Computed values

| Formula | System | Functional | Remark | Log10 of the uptake rate on Mo(110) over that on H-terminated SiC (150 °C) | Log10 of the uptake rate on Mo(110) over that on H-terminated SiC (250 °C) | Log10 of the uptake rate on Mo(110) over that on H-terminated SiC (350 °C) |
|---|---|---|---|---|---|---|
| bare Mo(110) versus 4H-SiC(0001), with one H on each top Si atom | initial uptake of Mo(CO)6 with no inhibitor, precursor at 10 Pa | transition-state theory on rev-vdW-DF2//r2SCAN+rVV10 (no better than guessing on published processes) | this method missed its lab check on sticking probabilities; first steps on ideal surfaces, not a film's selectivity; this approach missed its lab check on selectivity; uptake on H-terminated SiC may be too low; uptake on Mo(110) may be too high | 19.3 | 16.1 | 13.9 |